| Crystal | Theory | Remark | Calculated insulator band gap [eV] |
|---|---|---|---|
| amorphous La0.9Ti0.1O1.55 on GaN | dielectric-dependent PBE0 | a learned potential made the glass | 5.12 |